Ti₄VMo (space group No. 38) | DFT (LDA) (remark: doubtful: it includes the strain energy of another functional's geometry) | ΔH_mix relative to V₅Mo (Cmmm) and Ti₅Mo (Cmmm): 56.18 meV/atom
Ag₂CdP₂S₆ (space group No. 15) | r²SCAN+D4 | average electron effective mass: 0.28 m_e
TaRhP (space group No. 62), sulfur substitutional on phosphorus, 1/8 substitution | DFT (r2SCAN) | unit-cell edge length a: 6.274 Å | cell length b: 3.752 Å | c-axis lattice parameter: 7.209 Å | average of the 9 shortest interatomic distances from the doping site: 2.596 Å | relative change in volume per atom: 0.557 %
Fr₂AgAuCl₆ (space group No. 139), neutral chlorine vacancy defect (next to 1 Ag), periodic cell with 30 atoms | DFT (r2SCAN) (remark: doubtful) | total magnetization of the cell: 0.106 μB | maximum local spin moment: 0.047 μB
BaAs₃ (space group No. 14), (1 1 0) facet, 9.9 Å thick film | hybrid DFT (HSE06) (remark: doubtful: it includes the strain energy of another functional's geometry) | γ_surf: 0.41 J/m2
Ni₃CuAl₄ (space group No. 229), neutral antisite copper on the aluminum sublattice, 32-atom cell, μ_i = μ_i(pure element) | hybrid DFT (HSE06) (remark: doubtful: it includes the strain energy of another functional's geometry) | ΔE_f: 0.99 eV
Pd₇Te (space group No. 225), neutral antisite palladium on the tellurium sublattice, periodic cell with 32 atoms | optB86b-vdW | density of electronic states g(E) within roughly 0.4 eV on either side of the Fermi level: 1.410 states/eV per atom
Rb2NaAsF6 (space group Fm-3m), neutral As vacancy, 40-atom cell, from the pure elements | MS1 (remark: doubtful: it includes the strain energy of another functional's geometry) | ΔE_f: 5.39 eV
Cs3K2LiBi2 (space group R-3m) | DFT (r2SCAN) | formation enthalpy: -0.55 eV/atom
Sc₂TiNbGe₂ (space group No. 115) | hybrid DFT (HSE06) (remark: doubtful: it includes the strain energy of another functional's geometry) | formation enthalpy: -0.80 eV/atom
L12 MnNi3 (space group Pm-3m), Sn substituting for Ni, 1 in 24 | DFT (r2SCAN) (remark: doubtful) | total magnetization of the cell: 43.31 μB
Sc₂PtNiZn₄ (space group No. 38) | hybrid DFT (HSE06) | formation enthalpy: -0.57 eV/atom
ZrFeNiSi2 (space group I-4m2) | MACE-MPA-0 (machine-learned potential) (remark: without LO-TO splitting) | highest-frequency Γ mode without LO–TO splitting: 417 cm-1
Ca₂Pd₄InSb₃ (space group No. 115) | DFT (r2SCAN) | unit-cell edge length a: 4.480 Å | c-axis lattice parameter: 11.09 Å
Sr2Ir3CuGa4 (space group P-4m2), neutral Sr vacancy, 30-atom cell, from the pure elements | hybrid DFT (HSE06) (remark: doubtful: it includes the strain energy of another functional's geometry) | ΔE_f: 3.48 eV
NiCuIn₃ (space group No. 156), neutral indium vacancy defect (next to 3 Cu, 6 In and 2 Ni), periodic cell with 30 atoms | optPBE-vdW (remark: doubtful) | density of electronic states g(E) within roughly 0.4 eV on either side of the Fermi level: 0.322 states/eV per atom
HfZr2Rh2NiAl3 (space group Cm), neutral Al vacancy (site 1 of 2), 27-atom cell, from the pure elements | r²SCAN+SOC (remark: doubtful: it includes the strain energy of another functional's geometry) | ΔE_f: 2.85 eV
Zn3Ga2Sn3N8 (space group P-4) | r²SCAN+SOC | formation enthalpy: -0.18 eV/atom
Y₄AgZn (space group No. 123) | DFT (LDA) (remark: doubtful: it includes the strain energy of another functional's geometry) | formation enthalpy: -0.20 eV/atom
Li3Nb2VCo3Al3 (space group Cc) | r²SCAN+rVV10 | volume per atom: 12.9 Å³/atom
PtCuAg₄ (space group No. 12) | PET-OMAD-S (machine-learned potential) | arithmetic mean of the Voigt and Reuss shear moduli: 42.32 GPa | VRH Young's modulus: 115.3 GPa | maximum zone-centre phonon frequency ω_max of the modelled cell: 196.9 cm-1 | ΔH_mix relative to PtCu₅ (C2/m) and PtAg₅ (C2/m): 61.12 meV/atom | polycrystalline Poisson's ratio ν (Hill average): 0.362 | polycrystalline P-wave velocity: 3.979 km s⁻¹
MgCo₃Al₂ (space group No. 123), (1 1 0) facet, 8.1 Å thick film | DFT (r2SCAN) (remark: doubtful) | WF: 4.26 eV
V2MoSi2 (space group P4/mbm) | DFT-PBEsol | density of electronic states g(E) within roughly 0.4 eV on either side of the Fermi level: 0.825 states/eV per atom
Mg2YAg, (110) film, about 7 Å thick, with In for the outermost Mg | optPBE-vdW | density of electronic states g(E) within roughly 0.2 eV on either side of the Fermi level: 0.628 states/eV per atom